First-principles data

compound & symmetry & system & theory & remark & result \\
\hline
beta-silicon nitride & - & iridium substitutional on silicon (IrSi), charge -2, spin 1/2, about C1 symmetry, nucleus: N with 3 Si at 1.73 to 1.78 Å, 3.09 Å from the atom with the most spin & r2SCAN on HSE06 geometries & the ground state is unsure; in a test radical the isotropic part was over 25% off the all-electron value & ¹⁴N isotropic hyperfine coupling constant 16.4 MHz; ¹⁴N anisotropic hyperfine constant b (A∥ = a + 2b) 2.44 MHz \\
wurtzite aluminum nitride & P6$_3$mc & nitrogen–zirconium complex (N$_{\mathrm{i}}$–Zr$_{\mathrm{Al}}$), charge +1, spin 1/2, about C1 symmetry, nucleus: N with 4 Al at 1.86 to 1.90 Å, 3.73 Å from the atom with the most spin & PBEsol on HSE06 geometries & - & ¹⁴N isotropic hyperfine coupling constant 5.42 MHz; ¹⁴N anisotropic hyperfine constant b (A∥ = a + 2b) 1.83 MHz; ¹⁴N quadrupole coupling constant e²qQ/h -0.44 MHz; atomic spin population (Voronoi partitioning) 0.034 electrons \\
wurtzite gallium nitride & - & hydrogen–arsenic complex (H$_{\mathrm{i}}$–As$_{\mathrm{N}}$), charge 0, spin 1/2, about Cs symmetry, nucleus: N with 1 H at 1.06 Å and 3 Ga at 1.90 Å, 2.87 Å from the atom with the most spin & HSE06 & this charge is never the stable one & ¹⁴N isotropic hyperfine coupling constant 61.3 MHz; ¹⁴N anisotropic hyperfine constant b (A∥ = a + 2b) 9.09 MHz; ¹⁴N quadrupole coupling constant e²qQ/h 0.70 MHz; asymmetry parameter of the electric-field-gradient (EFG) tensor 0.40; atomic spin population (Voronoi partitioning) 0.155 electrons; integrated s spin density inside the atomic PAW sphere 0.021 electrons \\
disilicon dinitride oxide (Si$_2$N$_2$O) & Cmc2$_1$ & oxygen–nitrogen complex (ON–NO), charge -1, spin 1/2, about C1 symmetry, nucleus: N with 3 Si at 1.72 to 1.75 Å, 1.75 Å from the atom with the most spin, the higher in isotropic coupling's size of 2 such & r2SCAN on HSE06 geometries & this charge is never the stable one; in a test radical the isotropic part was over 25% off the all-electron value & ¹⁴N isotropic hyperfine coupling constant 26.6 MHz; ¹⁴N anisotropic hyperfine constant b (A∥ = a + 2b) 3.22 MHz \\
c-boron nitride & - & magnesium substitutional on boron (MgB), charge +1, spin 1, about C3v symmetry, nucleus: N with 3 B at 1.51 to 1.53 Å and 1 Mg at 1.85 Å, with the most spin, mean of 3 alike & HSE06 & probably depends on the cell's size & ¹⁴N isotropic hyperfine coupling constant 6.19 MHz; ¹⁴N anisotropic hyperfine constant b (A∥ = a + 2b) 8.42 MHz; ¹⁴N quadrupole coupling constant e²qQ/h -0.53 MHz; asymmetry parameter of the electric-field-gradient (EFG) tensor 0.23; atomic spin population (Voronoi partitioning) 0.298 electrons; integrated s spin density inside the atomic PAW sphere 0.009 electrons \\